DFT results

Calculations on low-density a-InGaZnO4 (4.75 g/cm³) with interstitial H (structure 1, 168 atoms per cell) with DD-PBE0 + transition-state theory with r2SCAN prefactors (remark: a learned potential made the glass; the activation energy is too high, to judge by measurements) yield an activation energy of the defect's diffusivity (charge +1, 100 to 400 °C) of 1.06 eV and a log10 of the diffusivity's Arrhenius prefactor in cm²/s (charge +1, 100 to 400 °C) of -2.0.
With r2SCAN + transition-state theory, we obtain for an O vacancy in amorphous In-Zn oxide (In:Zn = 5:1) (174-atom sample no. 4) (remark: a learned potential made the glass; not checked against measurements; corrected for the glass's own relaxation) an activation energy of the defect's diffusivity (charge +2, 100 to 400 °C) of 1.32 eV and a log10 of the diffusivity's Arrhenius prefactor in cm²/s (charge +2, 100 to 400 °C) of -0.9.
Calculations on a-Ga-Zn-O (Ga:Zn = 5:1) containing an H_i defect (structure 4, 174 atoms per cell) with HSE06 (relaxed in HSE06) + transition-state theory with r2SCAN prefactors (remark: a learned potential made the glass; the activation energy is too high, to judge by measurements) yield an activation energy of the defect's diffusivity (charge +1, 100 to 400 °C) of 1.59 eV and a log10 of the diffusivity's Arrhenius prefactor in cm²/s (charge +1, 100 to 400 °C) of -0.8.
Calculations on hydrogen interstitial defect in amorphous In-Ga-Zn oxide of metal composition In:Ga:Zn = 2:3:1 (structure 6, 174 atoms per cell) with r2SCAN + transition-state theory (remark: a learned potential made the glass; the activation energy is too high, to judge by measurements) yield an activation energy of the defect's diffusivity (charge +1, 100 to 400 °C) of 1.35 eV and a log10 of the diffusivity's Arrhenius prefactor in cm²/s (charge +1, 100 to 400 °C) of -2.2.
Calculations on missing oxygen atom in amorphous Ga-Zn oxide with an Ga-to-Zn atomic ratio of 1:5 (structure 1, 150 atoms per cell) with r2SCAN + transition-state theory (remark: a learned potential made the glass; not checked against measurements) yield an activation energy of the defect's diffusivity (charge +2, 100 to 400 °C) of 1.45 eV and a log10 of the diffusivity's Arrhenius prefactor in cm²/s (charge +2, 100 to 400 °C) of -1.6.